DFT results

When NaScTe2 in R-3m, No. 166 is calculated with r2SCAN+rVV10, the energy separation ΔE to the next valence band is 0.00 eV.